Calculated properties

PBEsol+DMFT predicts that yttrium substituting for vanadium (Y_V) in Cu3Au-type VPt3 (1 out of 8) has a largest persistent d-electron local moment in the paramagnet of 1.374 μ_B and an instantaneous d-shell moment (maximum over sites) of 2.226 μ_B.

PET-OMAD-S (machine-learned potential) predicts that tetragonal NbMo8 [I4/mmm, No. 139] has a K0 of 246 GPa.

HSE06 gives orthorhombic RbK3C4O4 [Amm2, No. 38] a D_calc of 2.509 g/cc, an average nearest-neighbor distance ⟨dNN⟩ of 1.739 Å, an a-axis lattice constant of 5.683 Å, a unit-cell edge length b of 5.686 Å, a lattice constant c of 12.89 Å and an average nearest-neighbor distance around K (CN = 9) of 2.939 Å.

HSE06 predicts that cubic LiZrRhPb (110) [F-43m, No. 216] (9.2 Å thin film) has a calculated minimum direct energy gap of 0.312 eV.

HSE06 gives a neutral selenium vacancy (V_Se) (site 2 of 3) in triclinic Tl2SiSe3 [P-1, No. 2] (supercell size: 36 atoms) a calculated largest gap near EF of 2.130 eV and a calculated gap between the highest occupied and lowest unoccupied levels of 2.130 eV. As measured, undoped Tl2SiSe3 (phase not stated) has a band gap of 2.1 eV.

PET-OMAD-S (machine-learned potential) gives a neutral barium vacancy (V_Ba) in tetragonal Ba2GaBi5 [I4mm, No. 107] (pure-element reservoirs, 32-atom supercell) an energy of formation of 2.64 eV.

r2SCAN+D3(BJ)-ATM gives the (010) surface of YGe2NbO6 [Amm2] (9.3 Å film) a surface energy of 0.73 J/m².

r2SCAN predicts that a neutral zinc vacancy (V_Zn) (site 2 of 3) in monoclinic MgAu6Zn5 [C2/m, No. 12] (pure-element reservoirs, 24-atom supercell) has an energy of formation of 0.50 eV.

r2SCAN+rVV10 predicts that manganese substituting for iridium (Mn_Ir) in hexagonal Mg4IrPtSn2 [P-6m2, No. 187] (1 out of 4) has a near-Fermi-level density of states (DOS, window half-width ≈ 0.4 eV) of 0.273 states/eV per atom, a spin polarisation near the Fermi level of -25.72 % and a largest local magnetic moment (spin contribution) of 3.493 μ_B.

HSE06 predicts that Y4Co4InGa [P4/m] (remark: doubtful: it relaxed to a cell whose proportions differ from the given one's by over 8%) has a calculated band gap of 0.00 eV.

SevenNet-0 (machine-learned potential) predicts that tetragonal YPtAu2 [I4/mmm, No. 139] has a formation energy of -0.79 eV per atom.

r2SCAN+SOC gives tetragonal CaPdBN (100) [P4/nmm, No. 129] (9.3 Å thin film) an ionisation energy of 3.08 eV.

PET-OMat-S (machine-learned potential) gives a neutral Mn-on-Mg antisite in Mg3MnN3 [P3] (42-atom cell, from the pure elements) an energy of formation of 1.18 eV.

r2SCAN+rVV10 gives iodine substituting for sulfur (I_S) (site 2 of 3) in enargite-type copper thiophosphate (3.12% I-doped) a total magnetization of the cell of 1 μ_B and a largest local magnetic moment (spin contribution) of 0.209 μ_B.

HSE06 gives a neutral selenium vacancy (V_Se) (next to 1 In) in orthorhombic LaInOSe2 [Aem2, No. 39] (supercell size: 30 atoms) a calculated largest gap near EF of 1.613 eV and a calculated gap between the highest occupied and lowest unoccupied levels of 1.613 eV.

r2SCAN+SOC gives monoclinic Mg4Ag5AuInHg [P2/m, No. 10] (remark: doubtful: it includes the strain energy of another functional's geometry) an enthalpy of mixing ΔH_mix from the P2/m end members Mg4Ag6InHg and Mg4Au6InHg of -3.083 meV per atom.

PBEsol predicts that orthorhombic Pd3Mg [Fmmm, No. 69] has a Debye temperature (elastic) of 317.2 K.

PET-OMAD-S (machine-learned potential) gives palladium substituting for copper (Pd_Cu) (site 4 of 4) in tetragonal Ag3Cu2 [P4mm, No. 99] (1 out of 16) an energy of substitution of -0.44 eV.

rVV10 gives MoReS3Se [P2/m] a volume of 19.1 A^3/atom.

HSE06 predicts that monoclinic CdHg4ZnS6 [Cm, No. 8] has a calculated band gap of 1.01 eV.

PBEsol predicts that rhombohedral ferric sulfide (Fe2S3) [R-3c, No. 167] has a D_calc of 5.252 g/cc, an average nearest-neighbor distance ⟨dNN⟩ of 2.211 Å, an a-axis lattice constant of 5.763 Å, a lattice constant c of 13.71 Å and an average nearest-neighbor distance around S (CN = 4) of 2.222 Å. Experiment gives Fe2S3 (cubic) a density of 4.246 g/cm³.

LDA gives tetragonal Ta4CoAl [P4/mcc, No. 124] a calculated band gap of 0.00 eV.

PBEsol predicts that tetragonal CaPbMo2O8 [I-4, No. 82] has a polycrystalline longitudinal elastic wave velocity vl of 4.565 km s⁻¹, an isotropic aggregate VS of 2.340 km s⁻¹ and a Debye temperature (elastic) of 325.9 K.

SevenNet-0+D3(BJ) (machine-learned potential) predicts that Ga substituting for Zn (site 1 of 2) in CdZn4O5 [I-4m2] (1 in 20) has an energy of substitution of -1.09 eV.

SevenNet-0+D3(BJ) (machine-learned potential) gives monoclinic In6PSb5 (100) [C2, No. 5] (6.8 Å thin film) a surface energy of 0.48 J/m².

TPSS gives silicon substituting for gallium (Si_Ga) in tetragonal Mg5GaSn [P4/mmm, No. 123] (1 out of 8) (remark: doubtful: it includes the strain energy of another functional's geometry) an energy of substitution of 0.16 eV.

r2SCAN gives the (100) surface of LaIr2SnSb [P4/nmm] (8.8 Å film) an average nearest-neighbor distance ⟨dNN⟩ of 2.728 Å, a vertical distance between the film's topmost and bottommost nuclei of 7.236 Å and a smallest interatomic separation of 2.573 Å.

r2SCAN gives yttrium substituting for barium (Y_Ba) in orthorhombic BaCoSi2 [Pmmn, No. 59] (1 out of 8) an a-axis lattice constant of 3.875 Å, a unit-cell edge length b of 6.409 Å, a lattice constant c of 6.374 Å, an average bond length at the dopant site (20 nearest neighbors) of 3.602 Å and an atomic volume change ΔΩ/Ω0 of -2.114 %.

PBEsol gives Bi substituting for Mn (12-fold site) in Mn4N [Pm-3m] (6.25% Bi) (remark: doubtful) a near-Fermi-level density of states (DOS, window half-width ≈ 0.4 eV) of 0.961 states/eV per atom, a spin polarisation near the Fermi level of 15.98 %, a total magnetization of the cell of 0.863 μ_B and a largest local magnetic moment (spin contribution) of 2.689 μ_B.

r2SCAN predicts that Nb substituting for V in VNi2Si3 [P-4m2] (1 in 4) has a near-Fermi-level density of states (DOS, window half-width ≈ 0.4 eV) of 0.551 states/eV per atom.

PBEsol predicts that orthorhombic Y3AlInN5 [Imm2, No. 44] (remark: doubtful: the cell and its end members may not have kept one structure) has an enthalpy of mixing ΔH_mix from the Immm end members Y3In2N5 and Y3Al2N5 of 2.573 meV per atom.

N12 predicts that rhombohedral RhBiS2 [R-3m, No. 166] has a near-Fermi-level density of states (DOS, window half-width ≈ 0.4 eV) of 0.241 states/eV per atom.